Computed values

the third intermediate in the aqueous cleavage of the Zr-O bond of Zr(OH)F2-OZr(OH)3 (a cluster model of ZrO2) by H2O2 (keeping its O-O bond) (3 further explicit waters, etchant at 1 mol/L, a path on which the metal first binds the new group; at this point: with the bond whole and a new group other than water on the metal) was studied in B3LYP-D4/C-PCM, where its length of the Zr–O bond to the leaving group equals 2.178 Å. the saddle point for cleavage of the Zr-O bond of the ZrF3-OZr(OH)3 model cluster of ZrO2 by H2O, in aqueous solution (3 further explicit waters, in pure water, hydrolysis; at this point: Zr-O breaks) was studied in B3LYP-D4/C-PCM, where its length of the Zr–O bond to the leaving group equals 3.239 Å and its imaginary frequency (absolute value) equals 75 cm⁻¹. the first activated complex formed as HF splits the zirconium–oxygen bond of Zr(OH)3-OZr(OH)3 (a cluster mimicking ZrO2) in aqueous solution (4 further explicit waters, etchant at 1 mol/L, a path on which the metal first binds the new group; at this point: Zr-F forms) was studied in B3LYP-D4/C-PCM, where its length of the Zr–O bond to the leaving group equals 2.007 Å, its imaginary frequency (absolute value) equals 103 cm⁻¹, its forming Zr–F bond distance equals 3.030 Å and its ∠(incoming group···central atom–leaving group) equals 78 deg. the first intermediate in the aqueous cleavage of the Zr-O bond of Zr(OSiH3)2(OH)-OSiH3 (a cluster model of a silicate of Zr) by H3PO4 (3 further explicit waters, etchant at 1 mol/L, a path on which the metal first binds the new group; at this point: with the bond whole and a new group other than water on the metal) was studied in B3LYP-D4/C-PCM, where its length of the Zr–O bond to the leaving group equals 2.062 Å. the second transition state for Zr–O bond cleavage in Zr(OH)3-OZr(OH)3 (ZrO2 cluster model) by H3PO4 in aqueous solution (no further explicit waters, etchant at 1 mol/L, a path on which the metal first binds the new group; at this point: H transfer) was studied in B3LYP-D4/C-PCM, where its length of the Zr–O bond to the leaving group equals 1.974 Å and its imaginary frequency (absolute value) equals 385 cm⁻¹. the 3rd TS of Zr-O scission in ZrO2 wet etching (etchant H3PO4, water solvent, cluster model Zr(OH)3-OZr(OH)3) (4 further explicit waters, etchant at 1 mol/L, a path on which the metal first binds the new group; at this point: Zr-O breaks) was studied in B3LYP-D4/C-PCM, where its length of the Zr–O bond to the leaving group equals 3.064 Å and its imaginary frequency (absolute value) equals 63 cm⁻¹.